DFT results

Formula, Space group, Case, Theory, Computed band gap [eV], lab value
BaMg2Si2O7, Cmcm, -, hybrid DFT (HSE06), 6.06, -
monoclinic BeAl2SiN4, "Pc, No. 7", start: r²SCAN, GW (G0W0 from r²SCAN), 7.30, -
BaAlO(BO3), P21/c, -, HSE06 with spin-orbit coupling, 6.45, -
tetragonal Ag2BeSiTe4, "I-4, No. 82", -, HSE06 with spin-orbit coupling, 1.50, -
triclinic Ag4Ta7VF48, "P1, No. 1", -, hybrid DFT (HSE06), 3.21, -
monoclinic MoAl31Bi16P16, "C2, No. 5", -, hybrid DFT (HSE06), 0.91, -
monoclinic arsenic telluride, "C2/m, No. 12", -, HSE06+D3, 0.55, band gap 1.0 eV (298 K)
tetragonal Ba8Sr7CaTi16O48, "I4/mmm, No. 139", -, r²SCANh, 3.06, -
monoclinic CaGeSe2, "Pm, No. 6", -, G0W0 with spin-orbit coupling, 1.16, -
triclinic Cs8Cd7In8CrF48, "P1, No. 1", -, DFT (r2SCAN), 0.05, -
tetragonal zircon bismuth vanadate, "I4_1/amd, No. 141", -, hybrid DFT (HSE06), 3.87, -
monoclinic ordered Sc0.125Al0.875N, "Cm, No. 8", -, GW (G0W0 from r²SCAN), 5.95, -
CaZrO3, Cmcm, -, hybrid DFT (HSE06), 5.23, -
YMoN2, P63/mmc, no spin, DFT (r2SCAN), 0.00, -
orthorhombic CaLaGa3O7, "Cmm2, No. 35", -, hybrid DFT (HSE06), 5.02, -
monoclinic Cu8SnGe7O8N8, "Cm, No. 8", -, DD-r²SCANH with spin-orbit coupling, 2.61, -